| crystal | symmetry | case | theory | remark | result | measured |
|---|---|---|---|---|---|---|
| orthorhombic GaFe$_2$Mn(0 1 0) | Immm, orthorhombic | slab thickness = 6.0 Å | LDA | - | net spin moment 1.58 μB per atom | - |
| La2ScPd4Si3 | C222 | - | SCAN+rVV10 | - | DOS near E$_F$ (about ±0.4 eV) 0.604 states/eV per atom | - |
| tetragonal TlHgCl(1 0 0) | P4/nmm, tetragonal | slab thickness = 4.4 Å | WC | - | electron affinity (EA) 3.06 eV | - |
| tetragonal RuSrPF(1 0 0) | P4/nmm, tetragonal | slab thickness = 14.0 Å | r2SCAN | - | γ$_{surf}$ 1.31 J/m² | - |
| rhombohedral AlZnCuCa(11-20) | R3m, rhombohedral | slab thickness = 6.4 Å | r2SCAN+D3(BJ) | - | DOS near E$_F$ (about ±0.2 eV) 0.513 states/eV per atom | - |
| RhIn2 | - | (10-10) film, about 13 Å thick, with Ga for the outermost In | HSE06 | - | electron work function 4.38 eV | - |
| trigonal TaZr$_2$Hf$_3$N$_6$ | P3m1, trigonal | P incorporated on the N sublattice (site 1 of 6), x_P = 16.7% | PBEsol | - | DOS near E$_F$ (about ±0.4 eV) 0.318 states/eV per atom | - |
| monoclinic ruthenium oxide (RuO$_2$) | C2/m, monoclinic | (1 0 0) face, slab thickness = 6.9 Å | vdW-DF-cx | doubtful: it includes the strain energy of another functional's geometry | γ$_{surf}$ 1.43 J/m² | - |
| rhombohedral lithium azide (LiN$_3$) | R-3m, rhombohedral | (11-20) face, slab thickness = 9.7 Å | LAK | doubtful: it includes the strain energy of another functional's geometry | γ$_{surf}$ 0.28 J/m² | - |
| tetragonal RhScLaSi$_2$(1 0 0) | I-4m2, tetragonal | slab thickness = 6.2 Å | vdW-DF | - | electron work function 3.15 eV | - |
| tetragonal Zr$_5$Mg$_4$(1 0 0) | I4/mmm, tetragonal | slab thickness = 4.7 Å | PET-OMat-S (machine-learned potential) | - | γ$_{surf}$ 1.34 J/m² | - |
| tetragonal Sn$_2$Pd$_2$Ba | P4/nmm, tetragonal | - | HSE06 | doubtful: it includes the strain energy of another functional's geometry | formation energy per atom -0.83 eV per atom | - |
| monoclinic PdTa$_2$Se$_6$ | C2/m, monoclinic | - | LDA | - | DOS near E$_F$ (about ±0.4 eV) 0.190 states/eV per atom | - |
| trigonal GeBi$_4$Te$_7$ | P-3m1, trigonal | Y incorporated on the Bi sublattice (site 2 of 2), site fraction 1/16 | r2SCAN+rVV10 | - | a-axis lattice constant 4.355 Å; lattice parameter c 24.50 Å; mean distance between the dopant and its 6 nearest neighbours 3.090 Å; relative variation of the volume per atom 0.154 % | - |
| chalcopyrite AgAlS2 | I-42d | Hg substituting for Al, 1 in 8 | r2SCAN | - | a-axis lattice constant 5.717 Å; lattice parameter c 10.56 Å; mean distance between the dopant and its 4 nearest neighbours 2.528 Å; relative variation of the volume per atom 1.945 % | - |
| LaPdSn | P-62m | (10-10) surface, 13.1 Å film | HISS | - | computed energy band gap 0.00 eV | - |
| Lu5Sc3C6 | P1 | - | r2SCAN+SOC | doubtful | electron effective mass 0.23 m_0 | - |
| monoclinic Ga$_4$PAs$_3$ | Cm, monoclinic | neutral As on the P site (site 1 of 2), relative to the pure elements, supercell of 32 atoms | LDA | doubtful: it includes the strain energy of another functional's geometry | energy of formation 0.09 eV | - |
| monoclinic strontium dialuminate (SrAl$_4$O$_7$) | C2/c, monoclinic | Cu incorporated on the Al sublattice (site 2 of 2), site fraction 1/16 | BEEF-vdW | - | computed widest DOS gap near the Fermi level E$_F$ 3.189 eV; computed gap between the highest occupied and lowest unoccupied levels 0.405 eV | SrAl4O7 (C2/c): optical gap = 5.11 eV (powder, doped with 15% Dy3+, combustion synthesis, UV absorption) |
| SrGeF6 | Fm-3m | - | HISS | - | electron effective mass 0.61 m_0 | - |
| ferroelectric lithium metaniobate | - | Re incorporated on the Nb sublattice, site fraction 1/8 | HSE06 | - | computed widest DOS gap near the Fermi level E$_F$ 1.974 eV; computed gap between the highest occupied and lowest unoccupied levels 1.171 eV; net spin magnetisation per cell 2 μ_B; largest on-site spin moment 1.606 μ_B | undoped LiNbO3 (R3c): band gap = 4.0 eV (approximate value) |
| tetragonal PdSc$_3$O(1 0 0) | I4/mcm, tetragonal | slab thickness = 6.0 Å | HSE06 | doubtful: it includes the strain energy of another functional's geometry | γ$_{surf}$ 1.42 J/m² | - |
| Mg2Zn3Al2 | C2/m | (110) surface, 11.1 Å film | OFR2 | - | electron work function 3.62 eV | - |
| orthorhombic Al$_2$Sr$_3$Ge$_2$(0 1 0) | Immm, orthorhombic | slab thickness = 7.2 Å | HISS | doubtful: it includes the strain energy of another functional's geometry | γ$_{surf}$ 0.89 J/m² | - |
| tetragonal TiZrN$_2$(0 0 1) | I4$_1$/amd, tetragonal | slab thickness = 10.9 Å | SCAN+rVV10 | doubtful: it includes the strain energy of another functional's geometry | γ$_{surf}$ 1.73 J/m² | - |
| rhombohedral AlAg$_6$(11-20) | R-3, rhombohedral | slab thickness = 7.6 Å | PBEsol | - | γ$_{surf}$ 1.21 J/m² | - |
| tetragonal Co$_4$Rh(0 0 1) | I4/mmm, tetragonal | slab thickness = 8.7 Å | BEEF-vdW | - | net spin moment 1.54 μB per atom | - |
| orthorhombic GaMg$_2$AuCa | Fmm2, orthorhombic | - | PET-MAD-S 1.6 (machine-learned potential) | - | Voigt–Reuss–Hill shear modulus 19.62 GPa; Hill Young's modulus E$_H$ 52.71 GPa; Poisson's ratio (Hill) 0.343; polycrystalline longitudinal sound velocity 3.964 km s⁻¹; polycrystalline shear wave velocity 1.937 km s⁻¹; Debye temperature (elastic) 229.2 K | - |
| tetragonal Mn$_2$CrSi | P4/mmm, tetragonal | - | r2SCAN | - | DOS near E$_F$ (about ±0.2 eV) 0.513 states/eV per atom; average band velocity magnitude at E$_F$ 2.877 10⁵ m/s; Voigt–Reuss–Hill shear modulus 145.7 GPa; Hill Young's modulus E$_H$ 373.1 GPa; C11 460.5 GPa; C12 180.5 GPa | - |
| tetragonal VTa$_2$O$_6$ | P4$_2$/mnm, tetragonal | C incorporated on the O sublattice (site 1 of 2), site fraction 1/24 | r2SCAN+rVV10 | not the ground state | substitution energy 6.03 eV | - |
| rhombohedral Ni$_2$IrSc$_4$(0001) | R-3m, rhombohedral | slab thickness = 7.2 Å | mBEEF | - | computed energy band gap 0.00 eV | - |
| orthorhombic Ga$_8$Au$_4$Re$_3$Mn | Fmm2, orthorhombic | - | PBEsol | - | volume per atom 15.7 Å^3/atom | - |